Simulation summary

formula, system, functional, remark, result
two-atom system of uncharged Al and Ar in free space, "lowest electronic state found, relative to the separate atoms", scalar-relativistic MP2, not checked against measurements, interaction energy at a separation of 1 Å 75.47 eV; interaction energy at a separation of 1.1 Å 52.21 eV; interaction energy at a separation of 1.2 Å 35.47 eV; interaction energy at a separation of 1.3 Å 23.94 eV; interaction energy at a separation of 1.4 Å 16.20 eV; interaction energy at a separation of 1.5 Å 11.06 eV
an isolated pair of neutral Xe and Ir atoms, "lowest electronic state found, relative to the separate atoms", scalar-relativistic r²SCAN, "not checked against measurements; lacks spin-orbit coupling, which matters here", interaction energy at a separation of 1.2 Å 138.8 eV; interaction energy at a separation of 1.3 Å 89.96 eV; interaction energy at a separation of 1.4 Å 58.11 eV; interaction energy at a separation of 1.5 Å 37.53 eV; interaction energy at a separation of 1.6 Å 24.14 eV; interaction energy at a separation of 1.8 Å 9.718 eV
two-atom system of uncharged Cd and Bi in free space, "lowest electronic state found, relative to the separate atoms", scalar-relativistic Hartree-Fock, "not checked against measurements; lacks spin-orbit coupling, which matters here", interaction energy at a separation of 1.2 Å 150.7 eV; interaction energy at a separation of 1.3 Å 98.85 eV; interaction energy at a separation of 1.4 Å 65.37 eV; interaction energy at a separation of 1.5 Å 43.63 eV; interaction energy at a separation of 1.6 Å 29.46 eV; interaction energy at a separation of 1.8 Å 13.89 eV
two-atom system of uncharged Ta and W in free space, "lowest electronic state found, relative to the separate atoms", scalar-relativistic LDA, not checked against measurements, interaction energy at a separation of 0.45 Å 7130.5 eV; interaction energy at a separation of 0.5 Å 5008.9 eV; interaction energy at a separation of 0.6 Å 2534.3 eV; interaction energy at a separation of 0.7 Å 1355.1 eV; interaction energy at a separation of 0.8 Å 758.9 eV; interaction energy at a separation of 0.9 Å 435.2 eV